GeBiS [No. 12] by HSE06 (remark: doubtful: it includes the strain energy of another functional's geometry) -> formation energy -0.13 eV per atom
PdGa2F8 [No. 12], at 4 GPa by r²SCAN+rVV10 -> volume 10.8 Å³ per atom